Calculated properties

When C substituting for P (site 1 of 2) in Al2PAs (R3) (1 in 8) is calculated with DFT-PBEsol, the energy of substitution is 2.2 eV.